Computed values

α-Al2O3, W-for-Al substitution, net spin 3 μB at charge 0 and 2 μB at charge -1; r²SCAN + one-dimensional multiphonon theory with HSE06 coupling (remark: a lower state was found; other routes probably dominate; such values missed their lab check badly, and real capture can be far faster); direct NMP electron capture cross section, 300 K, charge state 0 1.5e-17 cm²
α-GaN, S-for-N substitution neighboring a Fe-for-Ga substitution, charge 0, spin 2, about Cs symmetry, nucleus: S with 3 Ga at 2.23 to 2.24 Å and 1 Fe at 2.29 Å, part of the defect, 2.29 Å from the atom with the most spin; DD-PBE0 on HSE06 geometries; ³³S nuclear quadrupole coupling constant 5.88 MHz; spin density integrated over the atom's Voronoi cell 0.059 electrons
Al(N(CH3)2) adsorbed on Al/Cu-terminated η2-CuAl(001) (axes b < c < a); rev-vdW-DF2; shortest Al-Cu distance (adsorbate Al, surface Cu) 2.52 Å; d_min(Al_ads-Al_surf) 2.58 Å; shortest N-Al distance (adsorbate N, surface Al) 2.02 Å; intra-adsorbate Al–N bond length 1.96 Å; intra-adsorbate C–N bond length 1.48 Å
baddeleyite-type HfO2, N-for-O substitution neighboring a N-for-O substitution, on the O site with 4 Hf neighbours at a mean 2.20 Å and the O site with 4 Hf neighbours at a mean 2.20 Å, net spin 1 μB at charge -1 and 0 μB at charge -2, in a metastable form at charge -2; HISS (remark: one charge is never the lowest (negative U); the pair isn't bound at some charges; such values missed their lab check); vertical photoluminescence energy for electron capture at charge -1 2.77 eV; vertical excitation energy from the defect level to the CBM, initial charge state -2 5.15 eV
ZrC (Fm-3m), bound F–vacancy pair, with the vacancy on the C site,, F next to 6 Zr, including the vacancy's formation, F taken from F2 gas, removed C referred to the pure element; PBEsol on rescaled r²SCAN geometries (remark: not checked against measurements); energy of solution ΔE_sol (ZPE not included) -3.58 eV; zero-point-corrected dissolution energy (zero-point term from r²SCAN) -3.57 eV
amorphous indium zinc oxide with an atomic In:Zn ratio of 1:2, Zn atom (bonded to 4 O; 2.81 Å from the defect) at an O vacancy holding one H (charge -1; as H on metal; the missing O was bonded to 3 Zn; nearest metals Zn at 1.7 Å, Zn at 1.7 Å, Zn at 2.8 Å, Zn at 3.1 Å and In at 3.1 Å); HSE06 on r²SCAN geometries (remark: such values missed their lab check; a learned potential made the glass; it may ionize in a larger cell; metals trap two of the electrons, and in HSE06 such forms are almost never as stable as charge +1; includes a lasting rearrangement of the glass); C_Q(⁶⁷Zn) 36.0 MHz
cubic SrTiO3, Br-for-O substitution, with the pure elements as reservoirs; rev-vdW-DF2 with HSE06 band edges (remark: not converged with the cell's size; not checked against measurements); formation energy with the Fermi level at midgap 4.22 eV; defect charge state q (E_F at midgap) 1 e
GaAs(110) with adsorbed OH (one per top Ga) and H (one per top As), reaction O-H* + WF6 → O-WF5* + HF (first ligand exchange), 1.35 nm² cell; transition-state theory on HSE06-D3(BJ)//r²SCAN+rVV10 (remark: r2SCAN+rVV10 missed its lab check on barriers); log10 of the gas-surface reaction rate in s⁻¹ per free site at a reactant gas pressure of 1 Torr and 200 °C 1.0; log10 of the gas-surface reaction rate in s⁻¹ per free site at a reactant gas pressure of 1 Torr and 300 °C 0.9; log10 of the gas-surface reaction rate in s⁻¹ per free site at a reactant gas pressure of 1 Torr and 400 °C 0.8; log₁₀ of the first-order rate constant for reaction from the adsorbed state, in s⁻¹, at 100 °C 1.0; log₁₀ of the first-order rate constant for reaction from the adsorbed state, in s⁻¹, at 200 °C 3.6; log₁₀ of the first-order rate constant for reaction from the adsorbed state, in s⁻¹, at 300 °C 5.3
gaseous AlBr3(C2H4), name: tribromo(ethylene)aluminium; G0W0@ωB97X-D3(BJ)//ωB97X-D3(BJ) (remark: not checked against measurements); binding energy of occupied level 8, counted from the highest, with levels of like energy grouped 14.9 eV; binding energy of occupied level 9, counted from the highest, with levels of like energy grouped 16.4 eV; binding energy of occupied level 10, counted from the highest, with levels of like energy grouped 17.9 eV; binding energy of occupied level 11, counted from the highest, with levels of like energy grouped 21.1 eV; binding energy of occupied level 12, counted from the highest, with levels of like energy grouped 23.8 eV; binding energy of occupied level 13, counted from the highest, with levels of like energy grouped 26.3 eV
Ti5Si3 (P63/mcm), dissolved Rh, rich limits set by the pure elements or spontaneous vacancies, ignoring other compounds; PBEsol on r²SCAN geometries (remark: not checked against measurements; this route is in doubt); equilibrium activation energy for diffusion by the interstitial mechanism, relative to its most stable site (Ti-rich limit) 1.79 eV; equilibrium activation energy for diffusion by the interstitial mechanism, relative to its most stable site (Si-rich limit) 2.28 eV
β-phase Si3N4 (0001) surface with areal densities of 6.0 NH2/nm² and 6.0 NH/nm², band of the wag of NH2 bonded to Hf (mixed with the torsion of NH2 bonded to Hf; one mode per cell) at the reacting site after the step N-HfCl2(NH2)* + NH3 → N-HfCl(NH2)2* + HCl (earlier: HfCl4 binds at N-H and loses Cl as HCl, then NH3 replaces the grafted group's Cl with NH2, releasing HCl), 1.5 nm² cell; rev-vdW-DF2 (remark: not checked against measurements; the product may have lower forms; less sure, as it couples to atoms that were held); infrared band strength per cell for out-of-plane polarisation 18 km/mol
Al(CH3)2Cl* → Al(CH3)Cl* + CH3* on Al/Al3Ta(110) (Al-terminated substrate, 17.2 added Al/nm²), 1.4 nm² cell; optB88-vdW//rev-vdW-DF2 (remark: the same calculation in rev-vdW-DF2 missed its lab check on clean surfaces' barriers; the clean surface was searched harder than the layer; the clean surface's value is doubtful); ΔE_a,app (covered − clean), with gas-phase reference states 0.46 eV
Ni2Al3 (P-3m1), (10-10) facet, D513 structure, 17.3 Å slab, relaxed in the 1×1 cell, cut between atomic planes 1.16 Å apart, with Al outermost on one side and Ni and Al on the other, on the side cut with Ni and Al outermost, for the Al atom 0.03 Å below the outermost atom; r2SCAN; out-of-plane displacement Δz from the bulk site (positive outward) -0.17 Å; lateral displacement relative to the bulk-terminated position 0.01 Å; q_Bader 1.44 e; closest Al-Ni contact 2.424 Å
interstitial O near the a-Al2O3/a-InGaZnO4 interface, 1.5 Å into the amorphous InGaZnO4 from interface 2, bonded to 1 Al + 1 O at charge 0, bonded to 1 Al + 2 In at charge -2; TASK (remark: one site in one model; includes a wider rearrangement of the stack; not converged with the cell's size; the same calculation in HSE06 missed its lab check); effective correlation energy U_eff at charge state -1 -0.21 eV
near-interface Si vacancy in Si3N4/Si(001), 2.5 Å into the Si from interface 1, at a site bonded to 4 Si; r2SCAN (remark: one site in one model; shallow levels aren't counted; includes a wider rearrangement of the stack; the carrier is trapped on other atoms nearby; its rebonding leaves an atom further out short of a bond); stable charge state q for E_F = E_V (Si) 1 e; defect charge state with the Fermi level at the Si conduction band edge -1 e
parallel-stacked bilayer CdI2 sliding from AbC AbC to AbC BcA, sites lettered from the bottom, anions in capitals; rev-vdW-DF2 (remark: not checked against measurements); lattice parameter fixed to that of the isolated monolayer 4.244 Å
(10-10) LaCl3, ligand transfer Cl* + H(Me2amd) → Me2amd* + HCl (Me2amd = N,N'-dimethylacetamidinate), which hands Me2amd to a top La atom (originally bonded to 8 Cl), 1.96 nm² cell; HSE06-D3(BJ)//r²SCAN+rVV10 (remark: r2SCAN+rVV10 missed its lab check on barriers; a lower path may exist); reaction barrier with respect to the adsorbed reactant 1.86 eV; transition-state energy relative to the separated reactants 0.36 eV; reverse activation energy from the adsorbed products 0.08 eV; max_(i<j) (E_j − E_i) along the reaction path, including desorption 2.03 eV
SiCl4* → SiCl3* + Cl* step on Ni-terminated δ-Ni2Si(100), indexed with b < a < c, at an O precoverage of 7.6 nm⁻², 1.05 nm² cell; optB88-vdW//rev-vdW-DF2 (remark: the same calculation in rev-vdW-DF2 missed its lab check on clean surfaces' barriers; the layer has a lower arrangement that the search missed; the surface itself rearranges; counts from the reactant's rearranged layer; may include a further rebuilding of the surface; the clean surface's value is doubtful; it binds differently on the clean surface); ΔE_a,app (covered − clean), with gas-phase reference states 0.47 eV
amorphous gallium zinc oxide with an atomic Ga:Zn ratio of 5:1, O atom (bonded to 3 Ga; 2.57 Å from the defect) at an O vacancy holding one H (charge -1; as H on metal; the missing O was bonded to 2 Ga and 1 Zn; nearest metals Ga at 1.4 Å, Ga at 1.8 Å, Zn at 2.8 Å, Ga at 3.2 Å and Ga at 3.3 Å); r2SCAN (remark: not checked against measurements; a learned potential made the glass; metals trap two of the electrons; without the cell's charged background, about 0.2 eV higher per unit of positive charge; with the core hole its sign may differ); O 1s BE shift (initial state only) vs. mean O BE of the defect-free film -0.21 eV; O 1s binding energy shift in the initial-state approximation, relative to the same atom without the defect -0.54 eV
diffusion of the Ti self-interstitial along the (101) twin boundary in C54 TiSi2, with a the shortest axis and c the longest; r2SCAN (remark: not checked against measurements; a path might leave an antisite behind; may depend on the cell's width); migration barrier in the easiest direction minus the bulk's, plus the segregation energy 0.14 eV
wurtzite AlN (P63mc), Al monovacancy neighboring a Ge-for-Al substitution, charge +1, spin 3/2, about Cs symmetry, nucleus: Al with 4 N at 1.87 to 1.89 Å, 1.88 Å from the atom with the most spin, mean of 2 alike; DD-PBE0 on HSE06 geometries (remark: the sign means little, as η is near 1); ²⁷Al quadrupolar coupling constant -2.89 MHz
bare NiO(100), etch step *OH + *OH → *O + H2O(g) (H2O forming from OH and a neighbouring OH; once the site has reacted with 2 HBr), 1.38 nm² cell; r²SCAN+rVV10 (remark: not checked against measurements; no Hubbard U; other bonds change too; the initial surface may have a lower form); ΔE_rxn including desorption of the products 1.18 eV
reaction Si2H6* → 2 SiH3* on Si-terminated tetragonal WSi2(112) precovered with 9.6 CO per nm², 1.24 nm² cell; rev-vdW-DF2 (remark: this method missed its lab check on clean surfaces' barriers; the surface itself rearranges; the layer rearranges into a lower form than its reference; an adsorbed state may be short-lived; the layer has a lower arrangement that the search missed; the saddle has no imaginary mode on a rigid slab; counts from the reactant's rearranged layer; the top may be too high, as its layer is in a higher form than the reactant's; the search may have missed a lower arrangement of the layer; may include a further rebuilding of the surface; the layer is metastable; DFT didn't follow the whole path); forward activation barrier from the adsorbed reactant 1.85 eV
HfSiO4 (I41/amd), N-for-O substitution neighboring a F-for-O substitution, charge +1, spin 1/2, about Cs symmetry, nucleus: Hf with 6 O at 2.05 to 2.24 Å, 1 N at 2.19 Å and 1 F at 2.61 Å, 2.19 Å from the atom with the most spin; DD-PBE0 on HSE06 geometries; spin density integrated over the atom's Voronoi cell -0.004 electrons
Si-I, Te substitutional neighboring a C substitutional, charge +1, spin 1/2, about C3v symmetry, nucleus: C with 3 Si at 1.92 Å, part of the defect and with the most spin; HSE06 (remark: sensitive to the k-mesh; rough, as it's sensitive to the k-mesh); smallest-magnitude principal component of the carbon-13 HFC tensor 31.6 MHz; ¹³C hyperfine tensor eigenvalue with the second-largest absolute value 31.6 MHz; largest-magnitude principal value of the ¹³C hyperfine tensor 193 MHz; part of the ¹³C hyperfine constant a_iso due to core-electron spin polarization -64.8 MHz
pristine (101) facet of anatase TiO2, O atom (bonded to H and C; donating an H bond to O) of intact adsorbed EtCOOH, coverage 0.86 per nm²; PBEsol ΔSCF on r²SCAN+rVV10 geometries; O 1s binding energy (referenced to the vacuum level of the adsorbate-free surface, calibrated to one measured line) 538.89 eV; O 1s BE shift from the substrate signal 3.22 eV
aqueous conversion of [MoO(C2H3O2)(OH)2(H2O)2] (distorted octahedral, doublet, ligand bound by 1 carboxyl O) to [MoO(C2H4O2)(OH)3] (trigonal bipyramidal, doublet, ligand bound by 1 carboxyl O, protonated at carboxyl O), balanced by liquid water; ligand, in any protonation state: acetate; LC-ωPBE-D3(BJ)/SMD//B3LYP-D4 with no outer waters (remark: not checked against measurements); ΔG⦵ at 25 °C -4.3 kJ mol⁻¹
pristine Mo(110), band of the C-H stretch of CH3 bonded to Mo and Si (the lower in wavenumber of 2 such; 2 modes per cell) at the reacting site after the step SiMe3(NMe2) → SiMe3* + NMe2*, 1.1 nm² cell; r²SCAN+rVV10 (remark: such values missed their lab check in r2SCAN+rVV10; the product may have lower forms); intensity-weighted harmonic frequency ΣI_iω_i/ΣI_i 2607 cm⁻¹; Morse-corrected vibrational frequency 2476 cm⁻¹; harmonic vibrational frequency upon H-to-D isotopic substitution 1905 cm⁻¹
amorphous indium gallium oxide with an atomic In:Ga ratio of 2:1, O atom (bonded to 2 In and 2 Ga; 3.97 Å from the defect) at an O vacancy (charge 0; the missing O was bonded to 1 In and 2 Ga; nearest metals Ga at 1.5 Å, In at 2.1 Å, Ga at 2.1 Å, In at 3.0 Å and In at 3.5 Å); HSE06 on r²SCAN geometries (remark: such values missed their lab check; a learned potential made the glass; the sign means little, as η is near 1); ¹⁷O quadrupolar coupling constant C_Q 1.69 MHz
near-interface W_Zn in an a-HfO2/a-InGaZn4O7 stack, 2.7 Å into the amorphous InGaZn4O7 from interface 1; TASK (remark: one site in one model; shallow levels aren't counted; includes a wider rearrangement of the stack); q for E_VBM ≤ E_F ≤ E_CBM in a-InGaZn4O7 4 e
amorphous In-Ga-Zn oxide (In:Ga:Zn = 1:1:4), O atom (of a hydroxyl; neighbours Ga at 1.87 Å (which has 4 O), Ga at 1.94 Å (5 O); H at 0.990 Å; 0.99 Å from the defect) at interstitial H (charge +1; as a hydroxyl; nearest metals Zn at 2.3 Å, Ga at 2.4 Å, Zn at 2.5 Å, Ga at 2.6 Å and Zn at 3.1 Å), 1 eV broadening, energy scale calibrated to ZnO's measured peak; r²SCAN with a full core hole (remark: such values missed their lab check; a learned potential made the glass; includes a lasting rearrangement of the glass); oxygen K-edge XAS onset (0.25 Mb cross-section threshold) 534.12 eV; O K-edge XAS centroid (528–548 eV) 539.88 eV; O K-edge absorption peak energy (single peak) 539.3 eV
the aqueous cleavage of the Si-O bond of Si(OSiH3)2F-OSiH3 (a cluster model of SiO2) by water (helped by H3PO4), 3 further explicit waters, etchant at 1 mol/L, associative path; r²SCAN-D4/SMD//B3LYP-D4 (remark: this method missed its lab check); G_rel of intermediate 2 (adduct, 25 °C, reference: reactants at infinite separation) 44.9 kJ mol⁻¹